First-principles data

Within DFT (r2SCAN), the neutral carbon vacancy in tetragonal Nb2VCN2 (I4/mmm, tetragonal) (simulation box of 30 atoms) is found to have a density of states within about 0.4 eV of the Fermi level of 0.384 states/eV per atom.
Within DFT (r2SCAN), orthorhombic ZrTa2Si6(001) surface (C222, orthorhombic) (13.4 Å thin film) is found to have a work function of 4.1 eV.